Calculations on Fm-3m SnTe(100) on Fm-3m NaF(100) with r2SCAN+rVV10 yield an interfacial work of separation of 0.271 J m⁻², a closest atomic contact across the interface of 3.14 Å and an interface dipole potential step ΔV of 0.680 eV.